Crystal & Space group & System & Method & Remark & Result \\
\hline
trigonal thallium(I) sulfide & P-3m1 & lattice fixed to that of Tl2Se & LDA & doubtful: it relaxed to a cell whose proportions differ from the given one's by over 8% & DOS near EF (about ±0.2 eV) 0.032 states/eV per atom; VRH shear modulus G 11.64 GPa; Hill-averaged Young's modulus 29.39 GPa; stiffness matrix element C11 44.42 GPa; stiffness matrix element C12 14.97 GPa; stiffness matrix element C13 15.56 GPa \\
cubic TiPt2Al & Fm-3m & - & HSE06 & - & DOS near EF (about ±0.2 eV) 0.596 states/eV per atom; average Fermi velocity 5.267 10⁵ m/s \\
cubic Cu6TiWSe8 & F-43m & - & PET-OMAD-S (machine-learned potential) & - & bulk modulus K 56 GPa \\
orthorhombic Fe5Co5PtNi & Imm2 & under biaxial strain of +1% in the (001) plane & PBEsol & - & calculated energy gap 0.00 eV \\